Simulation summary

We ran r2SCAN on a Zn atom (bonded to 3 O; 3.20 Å from the defect) at interstitial H (charge -1; as H on metal; nearest metals In at 1.8 Å, Zn at 2.0 Å, Zn at 2.5 Å, Ga at 3.2 Å and Zn at 3.2 Å) in amorphous InGaZnO4 generated with a cooling rate of 270 K/ps (remark: such values missed their lab check; a learned potential made the glass; usually not the lowest form at this charge; includes a lasting rearrangement of the glass) and found that its C_Q (e²qQ/h) of ⁶⁷Zn is 46.5 MHz and its asymmetry parameter of the nuclear quadrupole interaction is 0.66.